{"compound": "CrB-type CaSi", "space_group": "Cmcm", "system": "(010) facet", "method": "r2SCAN", "surface energy [J/m²]": 0.55}
{"compound": "tetragonal hafnium tantalum nitride (HfTaN2)", "space_group": "P4/mmm", "system": "(001) facet", "method": "r²SCAN+rVV10", "surface energy [J/m²]": 1.85}
{"compound": "triclinic rubidium tin telluride (RbSnTe3)", "space_group": "P-1", "system": "(010) facet", "method": "r²SCAN+rVV10", "surface energy [J/m²]": 0.17}
{"compound": "ZrAuIn", "space_group": "F-43m", "system": "(210) surface", "method": "r2SCAN", "surface energy [J/m²]": 1.76}
{"compound": "tetragonal potassium carbide (K2C2)", "space_group": "I41/acd", "system": "(111) facet", "method": "r²SCAN+rVV10", "surface energy [J/m²]": 0.32}
{"compound": "orthorhombic GeSe4Sr2", "space_group": "Ama2", "system": "(110) facet", "method": "r²SCAN+rVV10", "surface energy [J/m²]": 0.48}
{"compound": "Cu2HgGeTe3S", "space_group": "Cm", "system": "(110) surface", "method": "r²SCAN+rVV10", "surface energy [J/m²]": 0.48}
{"compound": "cubic Zr-Cu-Zn compound Zr6Cu7Zn16", "space_group": "Fm-3m", "system": "(311) facet", "method": "r2SCAN", "surface energy [J/m²]": 1.78}
{"compound": "cubic Co", "space_group": "Im-3m", "system": "(211) facet", "method": "r2SCAN", "surface energy [J/m²]": 2.73, "experiment": "Co (Fm-3m): mean surface energy = 2.282 J/m² (high temperature, near melting point)"}
{"compound": "Co2NiGe2", "space_group": "Pmma", "system": "(201) surface, no spin", "method": "PBEsol", "surface energy [J/m²]": 2.14}
{"compound": "DyZnGa", "space_group": "P63/mmc", "system": "(10-13) surface", "method": "r2SCAN", "surface energy [J/m²]": 1.31}
{"compound": "Zr2Si", "space_group": "P-62m", "system": "(10-10) surface", "method": "r2SCAN", "surface energy [J/m²]": 2.04}
{"compound": "CaPtSi", "space_group": "P213", "system": "(502) surface", "method": "r2SCAN", "surface energy [J/m²]": 1.28}
{"compound": "orthorhombic niobium vanadium silicide (Nb4V2Si5)", "space_group": "Ibam", "system": "(110) facet", "method": "r2SCAN", "surface energy [J/m²]": 2.03}
{"compound": "HgInAlS4", "space_group": "I-4", "system": "(211) surface", "method": "r²SCAN+rVV10", "remark": "perhaps lowered by a distortion", "surface energy [J/m²]": 0.61}
{"compound": "cubic V-W-Re compound V2WRe", "space_group": "Fm-3m", "system": "(210) facet", "method": "r2SCAN", "surface energy [J/m²]": 3.73}
{"compound": "rhombohedral hafnium zirconium oxide (HfZr3O)", "space_group": "R-3", "system": "(21-31) facet", "method": "r2SCAN", "surface energy [J/m²]": 1.99}
{"compound": "rhombohedral lanthanum nickel aluminum silicide (La2NiAl6Si4)", "space_group": "R-3m", "system": "(10-17) facet, NSP calculation", "method": "r2SCAN", "surface energy [J/m²]": 0.92}
{"compound": "monoclinic zirconium carbide (Zr6C5)", "space_group": "C2/m", "system": "(10-1) facet", "method": "r2SCAN", "surface energy [J/m²]": 1.83}
{"compound": "cubic F48Mo7Te", "space_group": "Im-3m", "system": "(100) facet", "method": "r²SCAN+rVV10", "surface energy [J/m²]": 0.04}
{"compound": "triclinic F48In8IrP7", "space_group": "P-1", "system": "(101) facet", "method": "r2SCAN", "surface energy [J/m²]": 0.07}
{"compound": "Ti2Cr3Si", "space_group": "P63/mmc", "system": "(11-21) surface, no spin", "method": "r2SCAN", "surface energy [J/m²]": 2.80}
{"compound": "monoclinic PSb3Si2Zn2", "space_group": "C2", "system": "(210) facet", "method": "r2SCAN", "remark": "may be polar", "surface energy [J/m²]": 0.69}
{"compound": "TiReSi", "space_group": "P-62m", "system": "(10-11) surface", "method": "r2SCAN", "surface energy [J/m²]": 2.93}
{"compound": "Sb2AsSe", "space_group": "R-3m", "system": "(10-11) surface", "method": "r²SCAN+rVV10", "surface energy [J/m²]": 0.21}
{"compound": "monoclinic lanthanum aluminum germanide (La2AlGe2)", "space_group": "C2/c", "system": "(11-1) facet", "method": "r²SCAN+rVV10", "surface energy [J/m²]": 1.12}
{"compound": "cubic Zr-Zn-Ga compound Zr6ZnGa", "space_group": "Pm-3", "system": "(201) facet", "method": "r2SCAN", "surface energy [J/m²]": 1.85}
{"compound": "BaPd4B", "space_group": "Pnma", "system": "(101) surface", "method": "r2SCAN", "surface energy [J/m²]": 1.14}
{"compound": "Sc2OsPt", "space_group": "Fm-3m", "system": "(311) surface", "method": "r2SCAN", "surface energy [J/m²]": 2.26}
{"compound": "ScCuSi", "space_group": "P-62m", "system": "(10-10) surface", "method": "r2SCAN", "surface energy [J/m²]": 1.90}
{"compound": "rhombohedral N9Sb", "space_group": "R-3", "system": "(11-20) facet", "method": "r²SCAN+rVV10", "surface energy [J/m²]": 0.21}
{"compound": "monoclinic SSiTe", "space_group": "P21/c", "system": "(100) facet", "method": "r²SCAN+rVV10", "surface energy [J/m²]": 0.11}